Calculated properties

CuAl₂PN₄ (I4̄2m), temperature: 300, mass of: Cu, mass: 27.0 by Boltzmann equation in PET-MAD, on a structure that the potential relaxed and DFT didn't, with Cu's mass set to 27 → coherence fraction κ_C/κ_L at 300 K (MLIP, BTE, one element's mass changed) 0.52 %, Γ_4ph/Γ_total of heat-carrying modes (300 K, MLIP-based BTE, modified mass for one element) 7.6 %, phonon MFP at 50% κ_L accumulation at 300 K from the MLIP-based BTE with the atomic mass of one element modified 191.6 nm, κ_L along a at 300 K (MLIP + BTE, one element's mass changed) 42.75 W/m-K, κ_L along b at 300 K (BTE, MLIP, one element's mass modified) 42.75 W/m-K, c-axis κ_L at 300 K (MLIP, phonon BTE, one element's mass modified) 60.21 W/m-K